Relaxed structures from a DFT study of Lu on Hf's site next to Ta on Hf's site in HfO2 (P21/c)

They can include metastable forms and reference structures, such as a clean host or a free molecule. Learned potentials proposed many of the starting structures, and made any amorphous part.

A periodic cell (Hf46LuO96Ta), relaxed in r2SCAN:
144
Lattice="-4.2421 10.3633 -5.2226 4.2421 10.3633 5.2226 11.0983 -5.1817 -5.2226" pbc="T T T"
Hf 7.742 7.562 -8.927
O 6.184 6.48 -7.984
O 6.618 3.866 -7.778
O 6.685 9.112 -7.72
O 8.482 1.735 -7.017
O 3.37 6.911 -7.019
O 8.593 7.007 -7.01
Hf 5.085 2.806 -6.746
Hf -0.013 7.994 -6.745
Hf 5.105 7.977 -6.736
Hf 7.315 0.218 -6.309
Hf 2.196 5.398 -6.312
Lu 7.303 5.371 -6.304
Hf 2.2 10.575 -6.308
Hf 7.295 10.589 -6.321
O 9.082 9.47 -6.08
O 9.046 -0.86 -6.035
O 3.911 4.32 -6.039
O 9.127 4.308 -6.012
O -1.187 9.511 -6.033
O 3.928 9.499 -6.033
O 10.826 6.591 -5.391
O 10.859 -3.846 -5.347
O 5.737 1.313 -5.339
O 10.858 1.341 -5.329
O 0.615 6.517 -5.339
O 5.672 6.56 -5.278
O 0.627 11.698 -5.327
O 5.741 11.695 -5.341
O 10.849 11.7 -5.329
O 6.177 3.8 -5.084
O 1.118 9.026 -5.112
O 6.257 9.044 -5.115
O 8.048 0.862 -4.406
O 2.913 6.03 -4.401
O -2.186 11.226 -4.395
O 2.932 11.218 -4.401
O 8.061 11.218 -4.434
O 8.069 6.061 -4.327
Hf 9.769 -0.217 -4.131
Hf 4.66 4.972 -4.132
Hf 9.751 4.953 -4.132
Hf -0.462 10.149 -4.133
Hf 4.663 10.137 -4.134
Hf 9.78 10.151 -4.117
Hf 9.775 15.325 -4.131
Hf 6.86 2.367 -3.696
Hf 11.991 2.382 -3.698
Hf 6.87 7.545 -3.695
Hf 1.762 7.553 -3.703
Hf 11.99 7.56 -3.694
Hf 1.765 12.729 -3.7
Hf 6.874 12.732 -3.705
Hf 11.978 12.748 -3.692
O 8.599 -1.721 -3.421
O 8.593 3.445 -3.419
O 3.479 3.457 -3.412
O -1.627 8.63 -3.43
O 3.489 8.626 -3.427
O 8.6 8.65 -3.424
O -1.585 13.805 -3.393
O 3.473 13.822 -3.425
O 8.563 13.828 -3.429
O 5.296 1.254 -2.72
O 10.416 1.254 -2.716
O 0.198 6.432 -2.729
O 5.297 6.432 -2.694
O 10.434 6.439 -2.733
O 5.294 11.619 -2.729
O 10.409 11.596 -2.719
O 0.152 11.66 -2.71
O 5.302 16.804 -2.726
O 5.8 -1.253 -2.501
O 0.681 3.926 -2.496
O 5.793 3.925 -2.48
O 10.908 3.918 -2.493
O 0.684 9.128 -2.51
O 5.79 9.111 -2.498
O 10.923 9.105 -2.505
O 0.636 14.263 -2.451
O 5.786 14.287 -2.501
O 2.496 1.731 -1.792
O 7.608 1.728 -1.786
O 12.739 1.715 -1.8
O 2.493 6.919 -1.787
O 7.599 6.934 -1.767
O 12.733 6.908 -1.799
O 2.493 12.092 -1.802
O 7.608 12.08 -1.811
O 2.497 17.286 -1.786
Hf -0.887 2.806 -1.524
Hf 4.221 2.81 -1.518
Hf 9.329 2.812 -1.52
Hf -0.88 7.992 -1.52
Hf 4.222 7.992 -1.522
Hf 9.335 7.989 -1.526
Ta -0.905 13.195 -1.527
Hf 4.222 13.169 -1.526
Hf 1.324 0.216 -1.092
Hf 1.325 5.401 -1.088
Hf 6.437 5.405 -1.08
Hf 11.553 5.398 -1.09
Hf 1.319 10.581 -1.09
Hf 6.437 10.578 -1.089
Hf 1.335 15.776 -1.074
O 3.046 4.317 -0.798
O 8.161 4.327 -0.813
O 13.277 4.314 -0.813
O 3.053 9.519 -0.824
O 8.164 9.502 -0.812
O 3.044 14.681 -0.816
O 4.86 6.522 -0.098
O 9.978 6.512 -0.117
O 4.864 11.698 -0.116
O 0.257 3.845 0.119
O 10.466 3.843 0.111
O 5.357 3.853 0.137
O 0.302 9.043 0.126
O 5.356 9.029 0.113
O 10.476 9.02 0.107
O 0.218 14.198 0.089
O 5.354 14.206 0.11
O 0.254 19.395 0.097
O 2.062 6.034 0.822
O 7.17 6.04 0.829
O 12.291 6.046 0.809
O 2.04 11.222 0.811
O 7.177 11.227 0.812
O 2.052 16.39 0.822
Hf 3.793 4.985 1.087
Hf 8.901 4.968 1.089
Hf 8.904 10.146 1.083
Hf 3.783 10.151 1.082
Hf 3.791 15.329 1.088
Hf 6.007 7.563 1.527
Hf 11.124 7.555 1.523
Hf 6.007 12.739 1.524
O 2.626 8.628 1.796
O 7.729 8.636 1.799
O 2.614 13.814 1.795
O 4.444 6.428 2.507
O 4.429 11.619 2.491
O 4.927 9.11 2.719
Hf 3.356 7.993 3.701

A periodic cell (Hf46LuO96Ta, charge -1, net moment 1 μB), relaxed in r2SCAN:
144
Lattice="-4.2421 10.3633 -5.2226 4.2421 10.3633 5.2226 11.0983 -5.1817 -5.2226" pbc="T T T"
Hf 7.752 7.556 -8.912
O 6.131 6.474 -7.992
O 6.623 3.871 -7.777
O 6.665 9.124 -7.726
O 8.476 1.752 -7.001
O 3.362 6.918 -7.012
O 8.497 6.992 -7.045
Hf 5.089 2.807 -6.749
Hf -0.019 7.989 -6.744
Hf 5.112 7.974 -6.74
Hf 7.309 0.216 -6.314
Hf 2.196 5.399 -6.308
Lu 7.311 5.377 -6.304
Hf 2.204 10.578 -6.307
Hf 7.31 10.585 -6.31
O 9.035 -0.863 -6.038
O 3.916 4.326 -6.043
O 9.181 4.345 -5.978
O -1.19 9.502 -6.034
O 3.928 9.501 -6.038
O 9.052 9.537 -6.048
O 10.853 -3.849 -5.353
O 5.734 1.311 -5.341
O 10.854 1.331 -5.331
O 0.617 6.519 -5.333
O 10.841 6.512 -5.331
O 5.686 6.552 -5.278
O 0.627 11.698 -5.335
O 5.733 11.7 -5.335
O 10.853 11.71 -5.329
O 6.18 3.793 -5.087
O 1.119 9.026 -5.113
O 6.25 9.038 -5.114
O 8.05 0.868 -4.409
O 2.916 6.025 -4.398
O -2.181 11.221 -4.409
O 2.934 11.216 -4.404
O 8.048 11.235 -4.409
O 8.11 6.058 -4.311
Ta 9.784 4.941 -4.156
Hf 9.771 -0.219 -4.13
Hf 4.666 4.969 -4.134
Hf -0.455 10.145 -4.132
Hf 4.667 10.136 -4.138
Hf 9.771 10.143 -4.133
Hf 9.769 15.332 -4.133
Hf 6.872 2.373 -3.699
Hf 11.989 2.379 -3.702
Hf 6.886 7.53 -3.698
Hf 11.966 7.529 -3.703
Hf 1.763 7.551 -3.7
Hf 1.762 12.735 -3.698
Hf 6.868 12.737 -3.701
Hf 11.976 12.749 -3.692
O -1.61 13.828 -3.454
O 8.586 -1.716 -3.422
O 3.483 3.449 -3.423
O 8.602 3.475 -3.417
O -1.634 8.643 -3.409
O 3.492 8.621 -3.434
O 8.593 8.658 -3.414
O 3.491 13.808 -3.433
O 8.562 13.833 -3.426
O 5.303 1.258 -2.724
O 10.411 1.265 -2.724
O 0.193 6.427 -2.724
O 5.293 6.428 -2.697
O 10.376 6.429 -2.717
O 0.192 11.618 -2.725
O 5.296 11.618 -2.725
O 10.415 11.6 -2.721
O 5.298 16.803 -2.721
O 5.793 -1.251 -2.497
O 0.678 3.92 -2.498
O 5.794 3.926 -2.488
O 10.887 3.938 -2.518
O 0.692 9.104 -2.511
O 5.793 9.111 -2.501
O 10.915 9.096 -2.496
O 0.696 14.299 -2.503
O 5.789 14.293 -2.5
O 2.498 1.733 -1.794
O 7.61 1.738 -1.79
O 12.718 1.748 -1.793
O 2.492 6.92 -1.79
O 7.587 6.941 -1.76
O 12.718 6.901 -1.806
O 2.498 12.099 -1.798
O 7.604 12.091 -1.799
O 2.493 17.279 -1.787
Hf -0.896 2.805 -1.528
Hf 4.225 2.811 -1.523
Hf 9.332 2.812 -1.52
Hf -0.864 7.98 -1.516
Hf 4.228 7.989 -1.525
Hf 9.332 7.989 -1.524
Hf -0.899 13.175 -1.533
Hf 4.221 13.168 -1.525
Hf 1.323 0.219 -1.09
Hf 1.329 5.393 -1.085
Hf 6.435 5.402 -1.083
Hf 11.541 5.401 -1.094
Hf 1.32 10.577 -1.082
Hf 6.438 10.577 -1.091
Hf 1.32 15.762 -1.079
O 3.06 4.333 -0.824
O 8.161 4.329 -0.811
O 13.269 4.323 -0.818
O 3.069 9.516 -0.829
O 8.164 9.508 -0.809
O 3.051 14.689 -0.818
O 4.866 6.524 -0.101
O 9.97 6.516 -0.108
O 4.873 11.7 -0.116
O 0.244 3.85 0.109
O 5.361 3.846 0.113
O 10.469 3.846 0.103
O 0.335 9.023 0.104
O 5.367 9.027 0.112
O 10.475 9.023 0.113
O 0.247 14.207 0.118
O 5.356 14.207 0.112
O 0.249 19.398 0.097
O 2.064 6.045 0.816
O 7.167 6.033 0.833
O 12.278 6.047 0.807
O 2.079 11.234 0.802
O 7.175 11.222 0.819
O 2.06 16.401 0.826
Hf 3.796 4.972 1.089
Hf 8.899 4.968 1.09
Hf 3.79 10.148 1.079
Hf 8.903 10.147 1.086
Hf 3.778 15.32 1.089
Hf 6.002 7.558 1.529
Hf 11.119 7.557 1.528
Hf 6.006 12.738 1.523
O 2.623 8.636 1.797
O 7.73 8.629 1.797
O 2.607 13.805 1.792
O 4.427 6.442 2.508
O 4.433 11.618 2.492
O 4.93 9.11 2.719
Hf 3.351 7.997 3.7

A periodic cell (Hf46LuO96Ta, charge +1, net moment 1 μB), relaxed in HSEsol:
144
Lattice="-4.2175 10.3054 -5.1754 4.2175 10.3054 5.1754 11.0328 -5.1527 -5.1754" pbc="T T T"
Hf 7.692 7.523 -8.839
O 6.148 6.44 -7.9
O 6.577 3.842 -7.722
O 6.643 9.062 -7.65
O 8.426 1.73 -6.952
O 3.351 6.884 -6.945
O 8.532 6.976 -6.903
Hf 5.053 2.787 -6.691
Hf -0.011 7.95 -6.687
Hf 5.073 7.932 -6.676
Hf 7.266 0.213 -6.253
Lu 7.27 5.313 -6.285
Hf 2.182 5.367 -6.254
Hf 2.18 10.519 -6.26
Hf 7.248 10.526 -6.259
O 8.992 -0.845 -5.985
O 3.907 4.317 -5.995
O 9.036 9.433 -6.041
O -1.174 9.468 -5.982
O 3.905 9.464 -5.99
O 9.096 4.283 -5.933
O 10.796 -3.826 -5.285
O 5.706 1.315 -5.284
O 10.8 1.325 -5.275
O 0.617 6.484 -5.283
O 10.753 6.531 -5.323
O 0.62 11.636 -5.273
O 5.707 11.643 -5.282
O 10.78 11.615 -5.269
O 5.704 6.524 -5.198
O 1.113 8.98 -5.076
O 6.192 9.01 -5.07
O 6.156 3.796 -5.043
O 8.005 0.875 -4.368
O 2.896 5.994 -4.356
O 7.99 11.106 -4.36
O 2.898 11.157 -4.363
O 8.091 6.06 -4.251
O -2.186 11.15 -4.335
Hf 9.71 -0.21 -4.096
Hf 4.625 4.941 -4.095
Hf 9.839 4.872 -4.09
Hf -0.459 10.096 -4.099
Hf 4.61 10.106 -4.103
Hf 9.724 10.092 -4.096
Hf 9.72 15.239 -4.101
Hf 11.947 2.334 -3.657
Hf 6.815 2.364 -3.664
Hf 1.749 7.517 -3.671
Hf 11.927 7.521 -3.653
Hf 1.748 12.67 -3.664
Hf 6.829 12.664 -3.666
Hf 11.909 12.667 -3.66
Hf 6.734 7.582 -3.622
O 8.565 8.485 -3.478
O 8.556 -1.718 -3.391
O 3.464 3.422 -3.393
O 8.521 3.517 -3.386
O -1.614 8.573 -3.4
O 3.479 8.569 -3.399
O -1.567 13.702 -3.355
O 3.458 13.735 -3.396
O 8.525 13.727 -3.415
O 5.271 1.248 -2.696
O 10.353 1.252 -2.685
O 0.2 6.395 -2.7
O 5.246 6.396 -2.654
O 10.386 6.376 -2.694
O 5.262 11.55 -2.69
O 10.349 11.525 -2.691
O 0.149 11.603 -2.67
O 5.279 16.71 -2.691
O 5.763 -1.243 -2.492
O 0.674 3.901 -2.482
O 5.752 3.908 -2.466
O 10.867 3.874 -2.482
O 10.826 9.047 -2.501
O 0.678 9.081 -2.497
O 5.751 9.06 -2.481
O 5.755 14.206 -2.489
O 0.632 14.183 -2.438
O 2.473 1.728 -1.771
O 7.567 1.735 -1.78
O 12.66 1.71 -1.763
O 2.459 6.896 -1.754
O 7.533 6.897 -1.762
O 12.646 6.889 -1.767
O 2.473 12.037 -1.778
O 7.55 12.034 -1.78
O 2.477 17.202 -1.763
Hf -0.881 2.787 -1.506
Hf 4.193 2.789 -1.508
Hf 9.275 2.804 -1.502
Hf -0.873 7.932 -1.517
Hf 4.176 7.941 -1.492
Hf 9.28 7.916 -1.517
Ta -0.892 13.119 -1.511
Hf 4.203 13.096 -1.512
Hf 1.315 0.211 -1.076
Hf 1.315 5.357 -1.078
Hf 6.39 5.367 -1.058
Hf 11.495 5.364 -1.065
Hf 1.322 10.526 -1.091
Hf 6.396 10.525 -1.069
Hf 1.334 15.684 -1.067
O 8.129 9.456 -0.85
O 3.035 4.298 -0.795
O 8.113 4.309 -0.8
O 13.213 4.303 -0.819
O 3.045 9.485 -0.824
O 3.036 14.608 -0.816
O 4.826 6.484 -0.082
O 9.92 6.479 -0.109
O 4.834 11.636 -0.099
O 0.25 3.818 0.114
O 5.324 3.83 0.128
O 10.403 3.826 0.099
O 0.334 8.963 0.115
O 5.32 8.979 0.104
O 10.413 8.969 0.093
O 0.212 14.096 0.068
O 5.326 14.128 0.101
O 0.251 19.273 0.086
O 2.043 5.961 0.83
O 7.121 5.999 0.828
O 12.212 5.999 0.813
O 2.007 11.135 0.818
O 7.13 11.149 0.806
O 2.034 16.282 0.818
Hf 8.848 4.943 1.082
Hf 3.777 4.95 1.082
Hf 3.762 10.096 1.078
Hf 8.855 10.089 1.063
Hf 3.774 15.244 1.075
Hf 5.97 7.526 1.516
Hf 11.058 7.519 1.513
Hf 5.967 12.666 1.513
O 2.63 8.552 1.771
O 7.694 8.577 1.767
O 2.605 13.726 1.773
O 4.421 6.389 2.497
O 4.4 11.552 2.482
O 4.899 9.062 2.688
Hf 3.347 7.94 3.667

A periodic cell (Hf46LuO96Ta), relaxed in HSEsol:
144
Lattice="-4.2175 10.3054 -5.1754 4.2175 10.3054 5.1754 11.0328 -5.1527 -5.1754" pbc="T T T"
Hf 7.696 7.523 -8.844
O 6.148 6.446 -7.906
O 6.576 3.845 -7.717
O 6.644 9.062 -7.659
O 8.424 1.738 -6.945
O 3.342 6.884 -6.948
O 8.537 6.981 -6.938
Hf 5.056 2.788 -6.688
Hf -0.012 7.948 -6.686
Hf 5.075 7.93 -6.678
Hf 7.271 0.215 -6.251
Hf 2.181 5.366 -6.253
Hf 7.253 10.526 -6.262
Lu 7.262 5.339 -6.246
Hf 2.185 10.514 -6.249
O 9 -0.843 -5.989
O 3.894 4.307 -5.991
O 9.087 4.3 -5.967
O 9.035 9.427 -6.034
O -1.173 9.469 -5.986
O 3.911 9.458 -5.987
O 10.797 -3.824 -5.291
O 5.704 1.306 -5.283
O 10.795 1.333 -5.273
O 0.613 6.482 -5.282
O 10.763 6.554 -5.334
O 0.624 11.634 -5.27
O 5.709 11.63 -5.285
O 10.787 11.634 -5.274
O 5.641 6.524 -5.223
O 1.109 8.975 -5.073
O 6.217 8.991 -5.077
O 6.137 3.775 -5.045
O 7.993 0.845 -4.358
O 2.889 5.985 -4.354
O 2.906 11.144 -4.353
O 8.007 11.144 -4.386
O 8.015 6.015 -4.275
O -2.181 11.152 -4.346
Hf 9.713 -0.214 -4.095
Hf 4.634 4.946 -4.097
Hf 9.697 4.928 -4.096
Hf -0.459 10.094 -4.098
Hf 4.637 10.082 -4.099
Hf 9.723 10.095 -4.084
Hf 9.719 15.242 -4.096
Hf 6.819 2.356 -3.661
Hf 11.92 2.369 -3.662
Hf 1.751 7.513 -3.667
Hf 6.828 7.505 -3.659
Hf 11.919 7.52 -3.659
Hf 1.753 12.66 -3.665
Hf 6.831 12.663 -3.669
Hf 11.907 12.677 -3.657
O 8.555 -1.722 -3.398
O 3.465 3.426 -3.388
O 8.551 3.413 -3.397
O -1.609 8.569 -3.408
O 3.474 8.567 -3.404
O 8.556 8.591 -3.401
O -1.566 13.715 -3.367
O 3.46 13.732 -3.402
O 8.519 13.741 -3.405
O 5.266 1.246 -2.686
O 10.357 1.246 -2.684
O 0.198 6.396 -2.696
O 5.266 6.396 -2.662
O 10.374 6.403 -2.699
O 10.35 11.531 -2.687
O 0.149 11.598 -2.675
O 5.264 11.553 -2.696
O 5.272 16.709 -2.693
O 5.763 -1.245 -2.487
O 0.675 3.905 -2.482
O 5.757 3.904 -2.465
O 10.842 3.897 -2.479
O 0.679 9.079 -2.495
O 5.754 9.062 -2.484
O 10.857 9.056 -2.493
O 5.75 14.208 -2.487
O 0.631 14.185 -2.438
O 2.473 1.734 -1.768
O 7.555 1.73 -1.761
O 12.657 1.717 -1.776
O 2.47 6.892 -1.763
O 12.651 6.882 -1.775
O 2.469 12.037 -1.777
O 7.556 12.023 -1.787
O 2.475 17.202 -1.762
O 7.545 6.908 -1.741
Hf -0.88 2.788 -1.512
Hf 4.198 2.792 -1.506
Hf 9.275 2.793 -1.509
Hf -0.872 7.946 -1.508
Hf 4.198 7.945 -1.51
Hf 9.281 7.942 -1.514
Ta -0.895 13.12 -1.516
Hf 4.199 13.093 -1.514
Hf 1.315 0.213 -1.08
Hf 1.316 5.368 -1.076
Hf 6.399 5.373 -1.069
Hf 11.484 5.366 -1.077
Hf 1.309 10.52 -1.078
Hf 6.398 10.517 -1.077
Hf 1.327 15.686 -1.064
O 3.035 4.304 -0.798
O 8.121 4.315 -0.815
O 13.206 4.303 -0.814
O 3.042 9.477 -0.824
O 8.123 9.461 -0.813
O 3.034 14.611 -0.817
O 4.833 6.486 -0.09
O 9.921 6.477 -0.108
O 4.837 11.633 -0.106
O 0.254 3.822 0.11
O 5.324 3.83 0.127
O 10.403 3.821 0.102
O 0.3 8.988 0.117
O 5.322 8.978 0.104
O 10.413 8.969 0.097
O 0.213 14.113 0.074
O 5.32 14.126 0.101
O 0.251 19.284 0.088
O 2.042 5.987 0.824
O 7.12 5.993 0.83
O 12.212 6.001 0.81
O 2.019 11.146 0.812
O 7.127 11.152 0.813
O 2.032 16.284 0.823
Hf 8.85 4.942 1.077
Hf 3.772 4.959 1.075
Hf 3.762 10.096 1.071
Hf 8.853 10.091 1.071
Hf 3.77 15.245 1.077
Hf 5.971 7.523 1.514
Hf 11.057 7.515 1.511
Hf 5.97 12.669 1.512
O 2.618 8.568 1.772
O 7.691 8.575 1.775
O 2.606 13.725 1.77
O 4.42 6.392 2.492
O 4.405 11.553 2.477
O 4.897 9.061 2.686
Hf 3.338 7.946 3.665

A periodic cell (Hf46LuO96Ta, charge -1, net moment 1 μB), relaxed in HSEsol:
144
Lattice="-4.2175 10.3054 -5.1754 4.2175 10.3054 5.1754 11.0328 -5.1527 -5.1754" pbc="T T T"
Hf 7.703 7.517 -8.831
O 6.095 6.439 -7.915
O 6.581 3.85 -7.715
O 6.623 9.075 -7.665
O 8.436 6.968 -6.972
O 8.419 1.754 -6.93
O 3.334 6.891 -6.941
Hf 5.059 2.789 -6.69
Hf -0.018 7.943 -6.685
Hf 5.082 7.927 -6.682
Hf 7.265 0.213 -6.255
Hf 7.266 10.523 -6.252
Lu 7.27 5.345 -6.245
Hf 2.181 5.367 -6.249
Hf 2.189 10.516 -6.248
O 8.989 -0.846 -5.991
O 3.898 4.313 -5.995
O -1.176 9.461 -5.988
O 3.911 9.459 -5.991
O 9.008 9.496 -6.002
O 9.139 4.335 -5.933
O 10.791 -3.826 -5.296
O 5.702 1.304 -5.284
O 10.792 1.325 -5.275
O 0.615 6.483 -5.277
O 10.78 6.478 -5.275
O 0.625 11.633 -5.278
O 5.701 11.635 -5.28
O 10.791 11.645 -5.273
O 5.654 6.515 -5.224
O 1.111 8.975 -5.074
O 6.211 8.985 -5.076
O 6.138 3.769 -5.048
O 7.995 0.853 -4.361
O 2.891 5.98 -4.35
O -2.176 11.145 -4.36
O 2.91 11.142 -4.357
O 7.993 11.159 -4.361
O 8.054 6.012 -4.26
Hf 9.714 -0.215 -4.095
Hf 4.638 4.943 -4.099
Ta 9.731 4.914 -4.12
Hf -0.452 10.09 -4.096
Hf 4.641 10.081 -4.103
Hf 9.715 10.089 -4.098
Hf 9.712 15.248 -4.097
Hf 6.829 2.363 -3.663
Hf 11.917 2.367 -3.666
Hf 1.752 7.511 -3.665
Hf 6.845 7.489 -3.663
Hf 11.896 7.49 -3.667
Hf 1.75 12.666 -3.662
Hf 6.825 12.668 -3.666
Hf 11.906 12.68 -3.657
O 8.542 -1.717 -3.399
O 3.469 3.418 -3.399
O 8.554 3.447 -3.392
O -1.616 8.583 -3.386
O 3.478 8.562 -3.41
O 8.549 8.598 -3.391
O -1.592 13.736 -3.432
O 3.477 13.719 -3.409
O 8.518 13.744 -3.402
O 5.274 1.25 -2.691
O 10.351 1.258 -2.692
O 0.195 6.39 -2.691
O 5.265 6.391 -2.667
O 10.322 6.391 -2.686
O 10.356 11.535 -2.688
O 0.192 11.552 -2.692
O 5.266 11.551 -2.693
O 5.268 16.708 -2.689
O 5.757 -1.244 -2.483
O 0.673 3.9 -2.483
O 5.757 3.905 -2.473
O 10.821 3.917 -2.504
O 10.849 9.046 -2.482
O 0.686 9.054 -2.495
O 5.757 9.06 -2.486
O 0.689 14.219 -2.488
O 5.753 14.214 -2.485
O 2.476 1.735 -1.769
O 7.558 1.738 -1.766
O 12.635 1.751 -1.768
O 2.471 6.893 -1.766
O 12.637 6.875 -1.781
O 2.475 12.043 -1.774
O 7.551 12.034 -1.775
O 2.471 17.195 -1.763
O 7.535 6.914 -1.735
Hf -0.889 2.787 -1.516
Hf 4.201 2.793 -1.511
Hf 9.278 2.795 -1.51
Hf -0.858 7.934 -1.503
Hf 4.204 7.943 -1.514
Hf 9.278 7.942 -1.513
Hf -0.892 13.099 -1.521
Hf 4.197 13.093 -1.513
Hf 1.314 0.216 -1.078
Hf 1.32 5.362 -1.074
Hf 6.397 5.37 -1.072
Hf 11.472 5.368 -1.082
Hf 1.311 10.516 -1.07
Hf 6.399 10.515 -1.079
Hf 1.312 15.672 -1.068
O 3.049 4.321 -0.824
O 8.12 4.316 -0.81
O 13.199 4.311 -0.819
O 3.058 9.475 -0.829
O 8.124 9.466 -0.81
O 3.041 14.618 -0.819
O 4.839 6.488 -0.093
O 9.914 6.481 -0.1
O 4.846 11.635 -0.107
O 0.241 3.828 0.1
O 5.327 3.824 0.105
O 10.405 3.824 0.094
O 0.334 8.971 0.096
O 5.333 8.975 0.103
O 10.412 8.972 0.103
O 0.244 14.127 0.109
O 5.322 14.126 0.103
O 0.246 19.288 0.088
O 2.044 6 0.817
O 7.117 5.987 0.833
O 12.198 6.001 0.807
O 7.125 11.146 0.82
O 2.061 11.161 0.803
O 2.041 16.298 0.826
Hf 3.775 4.946 1.078
Hf 8.848 4.941 1.078
Hf 3.769 10.093 1.068
Hf 8.852 10.092 1.074
Hf 3.758 15.237 1.078
Hf 5.966 7.517 1.517
Hf 11.053 7.517 1.515
Hf 5.97 12.669 1.511
O 2.616 8.575 1.772
O 7.692 8.569 1.773
O 2.599 13.718 1.769
O 4.403 6.405 2.493
O 4.409 11.553 2.477
O 4.9 9.06 2.687
Hf 3.333 7.95 3.665
